Computed values

Ta (Im-3m, No. 229), (110)[001] shear loading, all other σij = 0
functional: r²SCAN
remark: past the first instability in r2SCAN
smallest tantalum–tantalum separation at maximum stress between atoms that were neighbours at zero strain: 2.66 Å
maximum Ta-Ta distance at maximum stress among pairs that are neighbors at zero strain: 3.60 Å